Compound  Space group  Theory  Remark  Formation energy [eV per atom]
BaYNO  P4/mmm  WC  -  -1.81
CdAlNO  Pmc2_1  MACE-MPA-0 (machine-learned potential)  -  -1.36
TaIrPtNi  I-4m2  optB86b-vdW  -  -0.58
TaPt3  P4/mmm  MS-PBEl  -  -0.47
LuScGa4S8  C2/m  TM  doubtful: it includes the strain energy of another functional's geometry  -1.06
In4GaSb3Te3  Pmm2  DFT (PBEsol)  -  -0.15
TaNiCuAl  F-43m  DFT (PBEsol)  -  -0.28
PtAl4Si  P4/mmm  hybrid DFT (HSE06)  -  -0.54